Task: estimate the v2-sregTM result for S3 Se5 V1 W3 in #156.
Answer: magnetization M 0.07 μB per atom